ωB97M-V/C-PCM//B3LYP-D4 with no outer waters predicts that the aqueous equilibrium [Ga(H2O)6]³⁺ + P2O7⁴⁻ ⇌ [Ga(HP2O7)(OH)(H2O)3]⁻ + 2 H2O (ligand, in any protonation state: pyrophosphate) (remark: the same calculation in ωB97M-V/SMD missed its lab check) has a decadic logarithm of the complexation constant at 25 °C of 75.9.
PBEsol on HSE06 geometries gives interstitial H (charge -1; 2.3 Å into the amorphous SiO2 from the SiO2/HfO2 interface nearest the channel's lower face; nearest its centre are H at 0.0 Å, H at 0.7 Å and O at 2.6 Å) in a stack of HfO$_{2}$/SiO$_{2}$/Si(110) (remark: atoms' shifts narrowly missed their lab check; one small model of the interface; a bond of the stack has broken) a defect-induced initial-state Hf 4f core-level shift for one atom 3.6 Å from the defect center of -0.03 eV, a defect-induced initial-state Si 2p core-level shift for one atom 3.7 Å from the defect center of -0.06 eV, a defect-induced initial-state Hf 4f core-level shift for one atom 3.8 Å from the defect center of -0.03 eV, an initial-state ΔBE(O 1s) due to the defect (single atom, lower ΔBE of 2 site types 3.8 Å from defect center) of -0.14 eV, a defect-induced initial-state O 1s binding-energy shift for one atom 3.8 Å from the defect center (higher-valued of 2 site types at that distance) of -0.05 eV and a defect-induced initial-state Si 2p core-level shift for one atom 3.8 Å from the defect center of -0.98 eV.